Computed values

Rb2ThCl4IBr (Cm)
functional: MS0
calculated minimum vertical band gap: 4.409 eV

In4AlP4Bi (Imm2)
functional: HSE06
remark: doubtful
calculated minimum vertical band gap: 0.338 eV

wolframite InTaO4 (P2/c)
functional: mBJ
calculated minimum vertical band gap: 5.426 eV

AgInCl4 (I-4), on the lattice of NaInCl4
functional: GW (G0W0@HSE06)
calculated minimum vertical band gap: 5.117 eV

SnBr2I2 (C2/c), under 1.5 GPa pressure
functional: revPBE0
calculated minimum vertical band gap: 3.627 eV

ordered Rb2Te0.5Se0.5S2 (Cm), at the lattice parameters of Cs4TeSeS4
functional: DD-RSH-CAM
calculated minimum vertical band gap: 3.193 eV

BeAgAuGeS4 (I-4)
functional: GW (G0W0@r2SCAN)
calculated minimum vertical band gap: 1.541 eV

ferroelectric LiTaO3 (R3c), +1.6% biaxial strain in the (10-10) plane
functional: evGW0@r2SCAN
calculated minimum vertical band gap: 5.822 eV
experiment: unstrained LiTaO3 (R3c): smallest direct gap 4.9 eV (298 K)

AgInC4N4 (P-43m), under 1.5 GPa pressure
functional: LDA
calculated minimum vertical band gap: 4.032 eV

Sb2S2Te (R-3m)
functional: optB86b-vdW
calculated minimum vertical band gap: 0.779 eV

PbHg2ZnTe4 (R3m)
functional: HSE06
calculated minimum vertical band gap: 1.021 eV

AgNCO (P21/m), -1.5% uniaxial strain along [100]
functional: HSE06+D3
calculated minimum vertical band gap: 4.665 eV

LiTaF6 (Fm-3m)
functional: N12-SX
calculated minimum vertical band gap: 8.632 eV

Cd2Zn3O5 (Imm2)
functional: r2SCAN
calculated minimum vertical band gap: 0.490 eV
experiment: Cd0.4Zn0.6O (alloy, wurtzite, P63mc): optical gap 2.95 eV (direct, electrodeposited polycrystalline film, optical transmission)

ordered In0.75Al0.25Sb0.25As0.75 (Pmm2)
functional: LDA
remark: doubtful: the gap is so narrow that the bands may be crossed or inverted
calculated minimum vertical band gap: 0.024 eV

ordered AlP0.5Sb0.5 (P3m1), uniaxial [11-20] strain of -1.5%
functional: GLLB-SC
calculated minimum vertical band gap: 1.021 eV

BaSrSbI (R3m)
functional: LDA
calculated minimum vertical band gap: 0.963 eV

KSeO2Cl (P21/m)
functional: RS-DDH
calculated minimum vertical band gap: 3.513 eV

chalcopyrite LiInSe2 (I-42d)
functional: GW (G0W0@r2SCAN)
calculated minimum vertical band gap: 3.013 eV
experiment: LiInSe2 (Pna21): band gap 2.85 eV

rock-salt InN (Fm-3m), -2.4% biaxial strain in the (110) plane, other dimensions held
functional: PBEsol
calculated minimum vertical band gap: 1.178 eV
experiment: unstrained InN (P63mc): band gap 0.7 eV (300 K, direct)

Ag2HgSiSSe3 (Cm)
functional: TPSS
calculated minimum vertical band gap: 0.402 eV

Ba2AlTaO6 (Fm-3m), +0.5% uniaxial strain along [001]
functional: CAM-B3LYP
calculated minimum vertical band gap: 8.308 eV

ordered SrS0.25Se0.75 (P4/mmm)
functional: GLLB-SC
calculated minimum vertical band gap: 4.511 eV

BeZn3Te4 (P-4m2), (100) in-plane biaxial strain of +2.4%, no out-of-plane cell relaxation
functional: HSE06
calculated minimum vertical band gap: 2.284 eV